Calculations on MoO(CH2CHCHCH2)* → Mo(CH2CHCHCH2)* + O* on Mo(110) with harmonic transition-state theory on RPBE//rev-vdW-DF2 (remark: close to its periodic image, so may depend on the cell's size; no saddle was found on the path) yield a decadic logarithm of the forward rate coefficient in s⁻¹ at 200 °C of 7.2, a decadic logarithm of the forward rate coefficient in s⁻¹ at 300 °C of 8.4 and a decadic logarithm of the forward rate coefficient in s⁻¹ at 400 °C of 9.3. With RPBE//rev-vdW-DF2, we obtain for the reaction ScCp2* + AlH(CH3)2Cl* → ScHCp2* + Al(CH3)2Cl* on Al/Sc-terminated Al3Sc(111) (remark: the saddle is only one stage's, and another may be higher; DFT didn't follow the whole path) a ΔE‡ from the separately adsorbed reactants of 0.88 eV. With HSE06 hybrid DFT, we obtain for interstitial P in magnesium oxide (most stable configuration on the diffusion path) (remark: a rival form or path lies close; not checked against measurements) a relaxation volume in charge state +3 with the Fermi level at the valence band maximum of 31.0 Å³ and a relaxation volume of the defect with charge +3, electron chemical potential at the CBM of 62.0 Å³. With harmonic transition-state theory on optB88-vdW//rev-vdW-DF2, we obtain for decomposition of surface-bound SiH3OC(CH3)(CHC(CH3)(O)) to adsorbed acetylacetonate and adsorbed SiH3 on rhodium (111) (acac: acetylacetonate) (remark: the same calculation in rev-vdW-DF2 missed its lab check on barriers; the barrier may be far too high, as the path may not begin at the reactant's lowest pose; it probably has a faster way to split; no saddle was found on the path; a reactant or product has no intact minimum; further bonds break past the saddle) a log10 of the probability of reaction per surface impingement from the gas at 300 °C of 0.0. With ωB97X-D3(BJ), we obtain for the SiCl(CH3)3 + cyclo-(OSiH2OSiH2OSiH2OSiH2) → Si(CH3)3(OSiH2OSiH2OSiH2OSiH2Cl) transition state (gas phase) (singlet path; second reactant: a molecular model of a siloxane ring of four Si; surface modeled: silica) a length of the developing silicon–chlorine bond of 3.00 Å and a MBO(Si···Cl) for the bond being formed of 0.14. Calculations on the gas-phase dissociation CF3CHFCF3⁺ → i-C3F7 + H⁺ (parent molecule: 1,1,1,2,3,3,3-heptafluoropropane) with ωB97M-V//ωB97X-D3(BJ) (remark: not checked against measurements) yield a fragmentation energy at 0 K of 5.52 eV. Calculations on CH3 on clean CoSi2(111) with a Si-Co-Si trilayer termination (adsorbed as the whole molecule, 0.91 per square nanometre) with RPBE yield a length of the shortest adsorbate-to-surface C-Si bond of 1.92 Å. Calculations on HF-mediated Si–N bond cleavage in the Si(NH2)2(OH)-N(SiH3)2 cluster model of SiN_x in water (extra explicit waters: 3, etchant: 1 M, mechanism: associative) with ωB97M-V/C-PCM//B3LYP-D4 (remark: this method missed its lab check) yield a ΔG(INT3, adduct) vs. separated reactants at 25 °C of -57.8 kJ mol⁻¹, a ΔG(INT4) vs. separated reactants (adduct, 25 °C) of 14.9 kJ mol⁻¹, a free energy ΔG at 25 °C of transition state 5 (transfer of hydrogen) relative to the free reactants of 16.9 kJ mol⁻¹, a G_rel of the 5th intermediate (adduct, T = 25 °C, referenced to separated reactants) of 5.7 kJ mol⁻¹, a Gibbs free energy of TS6 (Si-N bond cleavage) relative to the separated reactants at 25 °C of 9.4 kJ mol⁻¹ and a relative Gibbs energy of the post-reaction complex (25 °C, separated reactants as zero) of -59.0 kJ mol⁻¹. Calculations on interstitial O in zirconium trialuminide [Pm-3m] with r2SCAN + defect scattering theory (remark: not checked against measurements) yield a specific residual resistivity (dilute limit) of 10.6 μΩ cm per at.%. With DD-PBE0, we obtain for an O vacancy holding one H in amorphous In-Ga oxide (In:Ga = 1:1) (remark: a learned potential made the glass; not checked against measurements; leaves out levels buried in the valence band; some of its traps are shallow in r2SCAN, and may ionise in a larger cell) a SD over sites of the filled KS defect level, q = -1 of 0.49 eV. With r2SCAN-D4/SMD//B3LYP-D4 with 12 explicit outer waters, we obtain for the ligand substitution reaction [Y(H2O)8]³⁺ + NH3 → [Y(NH3)(H2O)7]³⁺ + H2O in water (remark: the same calculation in ωB97M-V/SMD missed its lab check; the method's mean absolute error on like measurements is 1.9 log units) a log₁₀ K_bind (25 °C) of 2.1. Calculations on the reaction OH* + aniline → NHPh* + H2O on amorphous HfO2 with 6.7 OH/nm² (surface cell area 1.19 nm², p = 10 Pa) with transition-state theory on rev-vdW-DF2//r2SCAN+rVV10 (remark: this method missed its lab check on sticking probabilities; one patch of a glass that a learned potential made) yield a log10 of the site-normalized net reaction rate in s⁻¹ at 150 °C, with competing channels neglected of -1.5, a log10 of the site-normalized net reaction rate in s⁻¹ at 250 °C, with competing channels neglected of -0.7, a log10 of the site-normalized net reaction rate in s⁻¹ at 350 °C, with competing channels neglected of -0.2 and a log10 of the site-normalized net reaction rate in s⁻¹ at 450 °C, with competing channels neglected of 0.1. Calculations on MoOF4 adsorbed on a-Si3N4 with 4.3 NH2/nm² and 4.3 NH/nm² (surface cell area 1.16 nm²) with transition-state theory on r2SCAN+rVV10 (remark: not checked against measurements; an electron probably moves on adsorption; one patch of a glass that a learned potential made; the slab has a lower form) yield an activation energy for molecular desorption from the Arrhenius equation at 250 °C of 1.42 eV, a log10 of the pre-exponential for desorption of the adsorbed molecule without reaction, in s⁻¹, at 250 °C of 17.1, a lg(k_des/s⁻¹), molecular desorption, T = 150 °C of 0.1, a lg(k_des/s⁻¹), molecular desorption, T = 250 °C of 3.4, a lg(k_des/s⁻¹), molecular desorption, T = 350 °C of 5.6 and a lg(k_des/s⁻¹), molecular desorption, T = 450 °C of 7.1. Calculations on the reaction O-H* + MoCl5 → O-MoCl4* + HCl at a full inhibitor layer of trimethoxy(propyl)silane (bound by Si(nPr)(OMe)3 + H* → SiC5H13O2* + CH4O; 2.8 per nm²), less one molecule per cell, on amorphous SiO2 with 4.1 OH/nm² (surface cell area 1.45 nm², p = 10 Pa) with transition-state theory on HSE06-D3(BJ)//r2SCAN+rVV10 (remark: not checked against measurements; one patch of a glass that a learned potential made; the slab has a lower form; with estimated vibrations) yield an E_a(from adsorbed state, 400 °C) in the Arrhenius rate law of 1.06 eV, a log10 of the surface reaction rate constant relative to the adsorbed state, k in s⁻¹, T = 400 °C of 5.2, a base-10 logarithm of the reverse rate coefficient in s⁻¹ at 400 °C of 9.1 and a log10 of the reaction probability at 400 °C of -4.0. Calculations on gaseous RhCp(py) (name: (cyclopentadienyl)(pyridine)rhodium) with ωB97M-V//ωB97X-D3(BJ) (remark: not checked against measurements) yield a vertical IP of 7.28 eV, an adiabatic IE with rearrangement upon ionization of 6.22 eV and an adiabatic EA (anion rearranges during geometry optimization) of 0.53 eV. With HSE06 (relaxed in HSE06), we obtain for oxygen interstitial (O_i) in amorphous In-Zn oxide with In:Zn = 5:1 (site average) (remark: a learned potential made the glass; not checked against measurements, and a related check on crystals missed) an E_CBM - E(0/1-) of 0.02 eV, an E_CBM - E(1-/2-) of 0.88 eV, an E(0/2-) - E_VBM of 1.49 eV, an E(0/1-) - E_VBM of 1.93 eV and an E(1-/2-) - E_VBM of 1.07 eV. With r2SCAN+rVV10, we obtain for isolated Ni atom on suspended pristine single-layer h-BN (adsorption site, 72-atom periodic sheet) an E_HOMO vs. vacuum level on the side with the atom of -3.99 eV and an E_LUMO vs. vacuum level on the side with the atom of -2.57 eV. Calculations on sodium- and aluminum-codoped wurtzite ZnO, with 16.7% and 16.7% of cation sites occupied, respectively (zero stress, one Zn32Na8Al8O48 SQS supercell, coherent switching path through the planar layered-hexagonal structure) with GGA-PBEsol (remark: the same calculation in r2SCAN+rVV10 missed its lab check; real films switch at far lower fields) yield an ideal coercive field from the steepest point of the switching energy profile, forward of 16.3 MV/cm and a backward-switching intrinsic E_c, from the steepest gradient of the energy–polarization path of 17.0 MV/cm. Calculations on the reaction HfCl4 → HfCl3* + Cl* at a full inhibitor layer of 1,2-ethanedithiol (bound by ethanedithiol → C2H4* + 2 S* + H2; 2.0 per nm²) on pristine W(110) (surface cell area 1.48 nm², p = 10 Pa) with transition-state theory on r2SCAN+rVV10 (remark: not checked against measurements; an unconfirmed saddle; the inhibitors move aside, over an unknown barrier; with estimated vibrations) yield a log10 of the attempt frequency for reaction from the adsorbed state in s⁻¹ at 250 °C of 13.1 and a log10 of the surface reaction rate constant relative to the adsorbed state, k in s⁻¹, T = 250 °C of 11.6. Calculations on a single Mo adatom on Cu(111) with Zr in a quarter of its top layer with r2SCAN+rVV10 (remark: the added element's arrangement is assumed) yield a nearest-neighbor Cu distance at the lowest-energy site of 2.32 Å, an adatom height at the lowest-energy site, relative to the outermost atom of the clean surface of 1.33 Å, a Bader partial charge at the energetically preferred site of -0.35 e and an adatom spin moment magnitude (Hirshfeld) at the preferred adsorption site of 0.08 μB. Calculations on a surface O atom (bonded to Ir, and to C of the adsorbate; 0.8 Å above the adsorbate-free surface's top heavy atom) beside reacted dicobalt hexacarbonyl tert-butylacetylene (split into C10H10Co2O4 (on Ir), CO (on Ir and O) and CO2 (with O from the slab, with no bond to the surface)) on 0.25 ML O(fcc)/Ir(111)-(2×2) (areal coverage of 0.98 per square nanometer) with r2SCAN ΔSCF on r2SCAN+rVV10 geometries (remark: its lab check passed, but had no case like this; other products may be lower) yield an E_B(O 1s) (E_F = 0, calibrated to one experimental line) of 530.25 eV. With r2SCAN ΔSCF on HSE06 geometries, we obtain for an Al atom (bonded to 5 O at 1.80 to 1.97 Å; 0.1 Å into the amorphous Al2O3 from the interface) in a stack of Al2O3 on InGa3Zn2O8 (both amorphous) (remark: atoms' shifts narrowly missed their lab check; one small model of the interface; the frozen core made Al's shifts 12% off in test molecules) an Al 2p BE shift (reference: mean peak position inside the amorphous Al2O3 film) of 0.28 eV. With ωB97M-V/SMD//B3LYP-D4 with no outer waters, we obtain for the aqueous conversion of [In(C2H3O2)2(H2O)4]⁺ (octahedral, singlet, ligand bound by 2 carboxyl O) to [In(C2H3O2)2(H2O)5]⁺ (pentagonal bipyramidal, singlet, ligand bound by 2 carboxyl O) (balanced by liquid water; ligand, in any protonation state: acetate) (remark: not checked against measurements) a standard-state Gibbs free energy change (25 °C) of 19.3 kJ mol⁻¹. With r2SCAN-D4/SMD//B3LYP-D4, we obtain for aqueous-phase Si–N bond scission by HF + H3O⁺ in the SiCN model cluster Si(NH2)3-NHSi(CH3)3 (3 additional explicit water molecules, 1 M preassociated etchant, associative pathway) (remark: this method missed its lab check) a free energy of the pre-reaction complex with respect to the isolated reactants at 25 °C of -52.7 kJ mol⁻¹, a Gibbs free energy change at 25 °C from the separated reactants to transition state 1 (Si-F bond-forming step) of -28.4 kJ mol⁻¹, a relative free energy ΔG of the adduct IM1 at 25 °C (separated reactants taken as zero) of -116.5 kJ mol⁻¹, a Gibbs free energy change ΔG on going from the separated reactants to the second TS (Si–O bond formation) at 25 °C of -64.4 kJ mol⁻¹, a relative free energy at 25 °C of the adduct formed as the second intermediate, with the sum of the isolated reactants set to zero of -92.4 kJ mol⁻¹ and a TS3 Gibbs energy vs. free reactants (2 H transfers, 25 °C) of -88.5 kJ mol⁻¹.